Simulation summary

orthorhombic molybdenum hemicarbide, at 2.5 GPa / GGA-PBE / DOS near EF (about ±0.4 eV) 0.584 states/eV per atom
Al3NPAs (P3m1, trigonal), -1% biaxial strain in the (0001) plane / MACE-MPA-0 (machine-learned potential) / V/N 17.5 Å³/atom
SiSn (Cm, monoclinic), -1% biaxial strain in the (100) plane / PET-OMAD-S (machine-learned potential) / V/N 26.3 Å³/atom
La2GaAlO6 (P4/mmm) / GGA-PBEsol / conduction-band effective mass 0.53 m_e
BaAl2Te4 (I422) / PET-OMat-S (machine-learned potential) / E_f -0.90 eV per atom
WSiC2 (P3m1, trigonal), P3m1 order with 25% unlike pairs / GGA-PBEsol / E_f 0.21 eV per atom
hafnium germanate (HfGeO4) (Pc, monoclinic) / GW (G₀W₀@PBE) / calculated Eg 5.84 eV
Fe2SnSi (P-6m2, hexagonal) / MACE-MPA-0 (machine-learned potential) / G_Hill 56.53 GPa / Young's modulus E in the Hill approximation 148.0 GPa / single-crystal elastic constant C11 220.1 GPa / single-crystal elastic constant C12 126.8 GPa / single-crystal elastic constant C13 53.14 GPa / single-crystal elastic constant C33 260.0 GPa
Y2PF3 (Cmmm, orthorhombic), at 2 GPa / r²SCAN / distance from fluorine to the furthest atom in its first coordination sphere 2.177 angstrom / change in cell volume -2.981 %
GaAl2P3 (P3m1, trigonal) / CHGNet 0.3.0 (machine-learned potential) / V/N 20.9 Å³/atom
L10 AuCu (P4/mmm, tetragonal) / GGA-PBEsol (remark: without LO-TO splitting) / highest optical phonon frequency at Γ 202 cm^-1
In2Ga3Sb5 (R3m, rhombohedral) / SevenNet-l3i5 (machine-learned potential) / E_f -0.11 eV per atom
β-tin-type indium monoantimonide (I-4m2, tetragonal), -0.5% biaxial strain in the (001) plane / LDA / calculated Eg 0.00 eV; vs experimental value: unstrained InSb (ZnS type, F-43m): band gap = 0.17 eV (298 K)
ScInCd2Al2O8 (Pm, monoclinic), at 3 GPa / r²SCAN / conduction-band effective mass 0.35 m_e
SnGe5N8 (I-4, tetragonal) / GGA-PBEsol (remark: without LO-TO splitting) / highest optical phonon frequency at Γ 838 cm^-1
W3Se4, sheet / PW91 / work function 4.50 eV